Sc2AlN3 (Immm) (+3% biaxial strain in the (001) plane, other dimensions held) was studied in CHGNet 0.3.0+D3(BJ) (machine-learned potential), where its ΔE vs. the undeformed cell equals 23.55 meV atom⁻¹ and its average in-plane stress (tensile positive) equals 12.15 GPa. Nb3ZrHfCN4 (Imm2, No. 44) (ε_biax = -2% in the (001) plane) was studied in PET-OMAD-S (machine-learned potential), where its ΔE vs. the undeformed cell equals 13.74 meV atom⁻¹ and its average in-plane stress (tensile positive) equals -9.858 GPa.